First-principles data

Crystal; Symmetry; Case; Theory; Electron band mass [m_e]
Ca1 O7 Sr2 Ti2; I4mm, #107; biaxially strained by +2.25% in the (100) plane, cell otherwise fixed; revPBE; 0.64
Al1 C3 In1 N6; R3c, #161; lattice parameters set to InGaC3N6 values; DFT (r2SCAN); 0.90
Ba2ZrPbO6; P4/mmm; -; DFT (PBEsol); 0.20
orthorhombic Ta3N5; -; -; revPBE; 0.42